Calculated properties

Compound & Space group & Case & Theory & Remark & Mean electron mass [m_e] \\
\hline
Cs3Rb3Cl3IBr2 & Cmm2 & - & DFT (PBEsol) & - & 0.32 \\
monoclinic Hf$_{3}$Ge$_{2}$SiN$_{8}$ & C2/m & - & r2SCAN meta-GGA & - & 0.49 \\
monoclinic Zr$_{2}$TiSi$_{3}$O$_{12}$ & P2 & - & DFT-LDA & - & 1.90 \\
orthorhombic BN & Fmm2 & - & DFT-LDA & - & 0.47 \\
monoclinic MgCd$_{2}$In$_{2}$SiO$_{8}$ & Cm & - & DFT (PBE) & - & 0.23 \\
rhombohedral GeBi$_{2}$Te$_{4}$ & R$\bar{3}$m & ultrathin sheet, N = 2 layers & DFT-LDA & - & 0.09 \\
Hf$_{3}$ZrS$_{8}$ & - & ultrathin sheet & DFT (PBE) & doubtful & 0.47 \\
HfZrSe4 & C2/m & - & optB88-vdW & doubtful & 0.45 \\
rhombohedral ScAlO$_{3}$ & R3c & - & DFT (PBE) & doubtful & 2.78 \\
tetragonal Ba$_{2}$SrCaTi$_{4}$O$_{12}$ & I4/mmm & - & DFT (PBEsol) & - & 0.55 \\
LaLuO3 & Imma & - & DFT (PBEsol) & - & 0.78 \\
orthorhombic CdInAlO$_{4}$ & Imma & - & DFT (PBE) & - & 0.21 \\
monoclinic In$_{2}$SeS & Cm & ultrathin sheet, 1L & vdW-DF-cx & - & 0.21 \\
rhombohedral SnBiSbTe$_{4}$ & R3m & - & revTPSS & doubtful: the gap is so narrow that the bands may be inverted & 0.11 \\
trigonal CsScMoWO$_{8}$ & P3m1 & - & r2SCAN meta-GGA & - & 1.26 \\
tetragonal Na$_{2}$BrF & P4/mmm & - & vdW-DF-cx & - & 0.42 \\
rhombohedral Na$_{4}$Bi$_{3}$SbSe$_{8}$ & R$\bar{3}$m & - & DFT (PBE) & - & 0.25 \\
Pb6 S1 Se1 Te4 & Cmmm, No. 65 & - & DFT (PBE) & doubtful: the gap is so narrow that the bands may be inverted & 0.16 \\
monoclinic GaNbS$_{2}$Se$_{2}$ & Pm & - & r²SCAN+D3(BJ) & doubtful: the gap is so narrow that the bands may be inverted & 0.25 \\
cubic Ti$_{4}$Co$_{4}$SbAs$_{3}$ & P$\bar{4}$3m & - & DFT (PBEsol) & - & 3.02 \\
monoclinic In$_{2}$Al$_{3}$Ga$_{5}$N$_{10}$ & Pm & - & DFT (PBEsol) & - & 0.23 \\
monoclinic Zn$_{2}$SnSiN$_{4}$ & Pc & - & DFT (PBE) & - & 0.19 \\
monoclinic Al$_{4}$BSb$_{3}$As$_{2}$ & Cm & - & PBE+D4 & doubtful & 0.24 \\
ScCl3 & R-3 & sheet, 2 layers & PBE+D3(BJ) & - & 2.25 \\
CdSnO3 & C2/m & - & DFT (PBE) & - & 0.20 \\
monoclinic CsRb$_{3}$Ga$_{4}$S$_{8}$ & C2 & - & r2SCAN meta-GGA & doubtful & 0.33 \\
Ca2HfZrTe6 & P21/c & - & DFT (PBE) & doubtful: the gap is so narrow that the bands may be inverted & 0.18 \\
HfPtS4 & P2/m & sheet, 1 layer & r²SCAN+rVV10 & doubtful: the cell's symmetry or starting geometry may have kept it from a lower structure & 0.37 \\
monoclinic Cs$_{4}$Pb$_{2}$SnGeI$_{12}$ & Pm & - & DFT (PBE) & - & 0.62 \\
monoclinic WMoTe$_{4}$ & C2/m & ultrathin sheet, N = 2 layers & rev-vdW-DF2 & doubtful & 0.60 \\
monoclinic Hf$_{2}$TiS$_{6}$ & C2/m & - & rSCAN & - & 0.74 \\
orthorhombic GeS & - & - & DFT (PBE) & doubtful & 0.31 \\